First-principles data

According to DD-PBE0 on HSE06 geometries, a defect pair of a Ta-on-Sn substitution and a Zn-on-Sn substitution in cassiterite (tin dioxide) (charge 0, spin 1/2, about Cs symmetry, nucleus: Sn with 6 O at 2.00 to 2.17 Å, 2.17 Å from the atom with the most spin) (remark: the isotropic part lacks core polarization) has an isotropic ¹¹⁹Sn hyperfine coupling a of 116 MHz and an axial ¹¹⁹Sn hyperfine coupling b (A∥ = a + 2b) of 6.18 MHz.